First-principles data

compound  symmetry  case  method  result
GeSi4C5  No. 156  in the SnSi4C5 lattice  PBEsol  average nearest-neighbor distance 1.939 Å; mean distance d_avg of the 4 nearest atoms from the Ge site 1.989 Å
Si6Ge5C  No. 8  strained +1.8% in shear between [001] and [010]  r2SCAN  average nearest-neighbor distance 2.185 Å; distance from silicon to the closest atom in its first coordination shell 1.963 Å; maximum first-shell bond length around silicon 2.354 Å
scandium iridium silicide ScIrSi3  No. 107  in the LaIrSi3 lattice  PBEsol  average nearest-neighbor distance 2.498 Å; mean distance d_avg of the 17 nearest atoms from the Sc site 3.256 Å
strontium hafnium titanium oxide Sr2HfTiO6  No. 38  strained +4.5% in shear between [001] and [100]  PBE  average nearest-neighbor distance 2.084 Å; distance from hafnium to the closest atom in its first coordination shell 2.025 Å; maximum first-shell bond length around hafnium 2.110 Å
yttrium scandium oxide YScO3  No. 167  in the BiScO3 lattice  r2SCAN  average nearest-neighbor distance 2.139 Å; mean distance d_avg of the 3 nearest atoms from the Y site 2.210 Å
SiO2  No. 136  in the GeO2 lattice  PBEsol  average nearest-neighbor distance 1.860 Å; mean distance d_avg of the 6 nearest atoms from the Si site 1.891 Å
HfWO5  Pm  +2% biaxial strain in the (001) plane, other dimensions held  PBEsol  average nearest-neighbor distance 1.906 Å; distance from oxygen to the closest atom in its first coordination shell 1.802 Å; maximum first-shell bond length around oxygen 2.187 Å
Sn2SSe  No. 166  in the Ge2SSe lattice  PBEsol  average nearest-neighbor distance 2.700 Å; mean distance d_avg of the 6 nearest atoms from the Sn site 2.723 Å
nickel mercury oxide NiHgO2  No. 14  in the PtHgO2 lattice  PBEsol  average nearest-neighbor distance 1.981 Å; mean distance d_avg of the 4 nearest atoms from the Ni site 1.929 Å
Ni2GeSi  No. 26  ε = -1.5% along [010], all other strain components zero  PBEsol  average nearest-neighbor distance 2.286 Å; distance from silicon to the closest atom in its first coordination shell 2.262 Å; maximum first-shell bond length around silicon 2.741 Å
PbSiO3  No. 221  strained +4.5% in shear between [001] and [110]  PBEsol  average nearest-neighbor distance 2.001 Å; distance from oxygen to the closest atom in its first coordination shell 1.856 Å; maximum first-shell bond length around oxygen 1.856 Å
calcium tin sulfide Ca2SnS4  No. 40  in the Sr2SnS4 lattice  PBE  average nearest-neighbor distance 2.562 Å; mean first-shell distance ⟨R⟩ for the Ca site 2.965 Å
Se2S  No. 5  -3% (001) biaxial strain, out-of-plane dimension fixed  PBE+D3(BJ)  average nearest-neighbor distance 2.276 Å; distance from selenium to the closest atom in its first coordination shell 2.276 Å; maximum first-shell bond length around selenium 2.444 Å
TaRuCo2  P4/mmm  +3.6% shear strain between [110] and [001]  PBE  average nearest-neighbor distance 2.602 Å; distance from ruthenium to the closest atom in its first coordination shell 2.602 Å; maximum first-shell bond length around ruthenium 2.669 Å
hafnium zirconium sulfide Hf2ZrS6  -  2D sheet, biaxial strain ε_∥ = +1%  PBEsol  average nearest-neighbor distance 2.535 Å; vertical distance between the top and bottom atoms 2.864 Å; distance from zirconium to the closest atom in its first coordination shell 2.554 Å; maximum first-shell bond length around zirconium 2.560 Å
CuZn intermetallic  No. 221  in the AgZn lattice  PBEsol  average nearest-neighbor distance 2.701 Å; mean distance d_avg of the 8 nearest atoms from the Cu site 2.701 Å
hafnium zirconium selenide HfZrSe4  -  2D sheet  r2SCAN  average nearest-neighbor distance 2.675 Å; vertical distance between the top and bottom atoms 3.117 Å; lattice parameter a 3.789 Å; cell parameter along the b axis 6.564 Å; mean distance d_avg of the 3 nearest atoms from the Se site 2.684 Å
Ni2Ti2N3F3  No. 146  +2% (0001) biaxial strain, out-of-plane dimension fixed  PBE  average nearest-neighbor distance 1.989 Å; distance from titanium to the closest atom in its first coordination shell 1.942 Å; maximum first-shell bond length around titanium 2.099 Å
ReSeS  -  2D sheet, in the TaSeS lattice  PBE  average nearest-neighbor distance 2.439 Å; vertical distance between the top and bottom atoms 3.223 Å; mean distance d_avg of the 6 nearest atoms from the Re site 2.465 Å
PbCl2  -  sheet, on the lattice of PbBr2  PBEsol  average nearest-neighbor distance 2.905 Å; vertical distance between the top and bottom atoms 2.874 Å; mean distance d_avg of the 3 nearest atoms from the Cl site 2.905 Å
In2GaAlO6  P-6m2  +2% biaxial strain in the (0001) plane, other dimensions held  PBE  average nearest-neighbor distance 2.006 Å; distance from gallium to the closest atom in its first coordination shell 1.959 Å; maximum first-shell bond length around gallium 2.010 Å
hafnium titanium nitride Hf2TiN3  No. 139  strained +3% in shear between [110] and [001]  PBE  average nearest-neighbor distance 2.186 Å; distance from hafnium to the closest atom in its first coordination shell 2.143 Å; maximum first-shell bond length around hafnium 2.327 Å
zirconium nitride ZrN  No. 225  in the TiN lattice  PBEsol  average nearest-neighbor distance 2.105 Å; mean distance d_avg of the 6 nearest atoms from the Zr site 2.105 Å
cadmium rhodium oxide CdRh2O4  No. 141  in the MgRh2O4 lattice  r2SCAN  average nearest-neighbor distance 2.019 Å; mean distance d_avg of the 4 nearest atoms from the Cd site 2.097 Å